DFT results

crystal & space group & case & functional & remark & defect formation enthalpy ΔHf [eV] \\
\hline
Cu₆Ni₆La & C2/m & neutral vacant Cu site (site 3 of 3), 26-atom supercell, elemental reference states & BEEF-vdW & doubtful: it includes the strain energy of another functional's geometry & 0.8 \\